Ag1 Mg2 Ni1 [Fm-3m] was studied in MACE-MPA-0 (machine-learned potential), where its bulk modulus B equals 69 GPa.

Within r²SCAN, Ga4 Pd3 Sr2 Zn1 [P-4m2] is found to have a bulk modulus B of 80 GPa.

Fe1 Ga1 Ni1 Ti1 [F-43m] was studied in GGA-PBEsol (remark: not the ground state), where its bulk modulus B equals 188 GPa.

Ag14 Al1 Co1 [Cmmm] was studied in PET-OMat-S (machine-learned potential), where its bulk modulus B equals 93 GPa.